Simulation summary

MgZnSe2 in P-4m2, Bi on Zn's site, an ordered alloy / HSE06 (remark: this charge state isn't settled) / nearest-neighbour Bi–Se distance, charge state +2 2.72 angstrom / Bi displacement from the ideal lattice site, charge state +2 0.02 angstrom